Calculated properties

We ran DD-r2SCAN on silicon-site rhodium (RhSi) in 3C-SiC in F-43m (spin state with total moment 0 μB for defect charge +1 and 1 μB for defect charge 0) (remark: such values missed their lab check) and found that its relaxation energy (charge +1, from the geometry of charge 0) is 0.31 eV, its Huang Rhys factor (charge +1, from the geometry of charge 0) is 4.5, its effective phonon energy (charge +1, along the +1/0 configuration coordinate) is 60 meV, its relaxation energy (charge 0, from the geometry of charge +1) is 0.30 eV, its Huang Rhys factor (charge 0, from the geometry of charge +1) is 4.2 and its effective phonon energy (charge 0, along the +1/0 configuration coordinate) is 63 meV.
We ran r2SCAN on r2SCAN+rVV10 geometries on a Cl atom (bonded to Si; accepting an H bond from O; one of 2 alike) of intact adsorbed SiCl4 on (0001) face of AlN with three quarters of its outermost aluminum atoms bound to OH and the remainder to H2O (areal coverage of 1.00 per square nanometer) (remark: the slab has an unscreened polarization field; the surface is metastable, as it has a lower form; partly dissociated, with a bond stretched by over 18%; a bond of the surface opens) and found that its Bader charge of Cl (ground state) is -0.73 e, its Bader charge of Cl (with the core hole, counting its charge) is 0.01 e and its adsorbate's gain of Bader electrons with the core hole (which overstates the charge transfer) is 0.14.